According to r2SCAN+U, NiInF6 in P-1 has an rms vibrational amplitude of nickel along a single axis at T = 298 K of 0.080 Å, an rms vibrational amplitude of indium along a single axis at T = 298 K of 0.087 Å and an rms vibrational amplitude of fluorine along a single axis at T = 298 K of 0.114 Å. At the r²SCAN level, Sr2LiSiO4F in No. 11 shows an rms vibrational amplitude of lithium along a single axis at T = 298 K of 0.109 Å, an rms vibrational amplitude of strontium along a single axis at T = 298 K of 0.088 Å, an rms vibrational amplitude of silicon along a single axis at T = 298 K of 0.069 Å, an rms vibrational amplitude of oxygen along a single axis at T = 298 K of 0.110 Å and an rms vibrational amplitude of fluorine along a single axis at T = 298 K of 0.110 Å. According to r²SCAN, D0a Ni3Ta has an rms vibrational amplitude of tantalum along a single axis at T = 298 K of 0.059 Å and an rms vibrational amplitude of nickel along a single axis at T = 298 K of 0.066 Å. At the r²SCAN level, YLa3O6 in No. 206 shows an rms vibrational amplitude of lanthanum along a single axis at T = 298 K of 0.070 Å, an rms vibrational amplitude of yttrium along a single axis at T = 298 K of 0.071 Å and an rms vibrational amplitude of oxygen along a single axis at T = 298 K of 0.086 Å. According to r²SCAN, RuNb2B2 in No. 128 has an rms vibrational amplitude of niobium along a single axis at T = 298 K of 0.052 Å, an rms vibrational amplitude of ruthenium along a single axis at T = 298 K of 0.053 Å and an rms vibrational amplitude of boron along a single axis at T = 298 K of 0.066 Å. At the r2SCAN+rVV10 level, LaSeCl in No. 62 shows an rms vibrational amplitude of lanthanum along a single axis at T = 298 K of 0.087 Å, an rms vibrational amplitude of selenium along a single axis at T = 298 K of 0.090 Å and an rms vibrational amplitude of chlorine along a single axis at T = 298 K of 0.094 Å. According to r²SCAN, InB4O7 in No. 31 has an rms vibrational amplitude of indium along a single axis at T = 298 K of 0.088 Å, an rms vibrational amplitude of boron along a single axis at T = 298 K of 0.060 Å and an rms vibrational amplitude of oxygen along a single axis at T = 298 K of 0.065 Å. At the r²SCAN level, Ag3GeP7 in P21/m shows an rms vibrational amplitude of silver along a single axis at T = 298 K of 0.110 Å, an rms vibrational amplitude of germanium along a single axis at T = 298 K of 0.088 Å and an rms vibrational amplitude of phosphorus along a single axis at T = 298 K of 0.086 Å.